Calculated properties

diamond (carbon), Hf<sub>C</sub>, charge +1, spin 1/2, about Cs symmetry, nucleus: C with 4 C at 1.49 to 1.58 Å and 1 Hf at 2.54 Å, 1.49 Å from the atom with the most spin, mean of 2 alike / hybrid DFT (HSE06) / smallest-magnitude principal component of the carbon-13 HFC tensor -0.98 MHz / intermediate-magnitude principal value of the ¹³C hyperfine tensor -9.40 MHz / principal ¹³C hyperfine coupling constant of largest magnitude -10.6 MHz / part of the ¹³C hyperfine constant a<sub>iso</sub> due to core-electron spin polarization -1.55 MHz
beta-carborundum, Ru<sub>Si</sub>, 3C polytype, charge +1, spin 1/2, about D2d symmetry, nucleus: C with 4 Si at 1.88 to 1.89 Å, 3.63 Å from the atom with the most spin, mean of 4 alike / hybrid DFT (HSE06) / smallest-magnitude principal component of the carbon-13 HFC tensor 1.40 MHz / intermediate-magnitude principal value of the ¹³C hyperfine tensor 1.40 MHz / principal ¹³C hyperfine coupling constant of largest magnitude 3.84 MHz / part of the ¹³C hyperfine constant a<sub>iso</sub> due to core-electron spin polarization -0.47 MHz